Simulation summary

In dangling bond (backed by two P and one O) with Si in place of the In near the interface of Al2O3 on In-terminated InP(001), site in InP, distance to interface 2 = 0.3 Å, lower (001) face terminated by cations, next to Al2O3 by r2SCAN (remark: one site in one model; shallow levels aren't counted; the defect moves or rebonds away from this site) -> stable charge state q at E_F = E_V (InP) 2 e, stable defect charge state at E_F = E_C of InP 1 e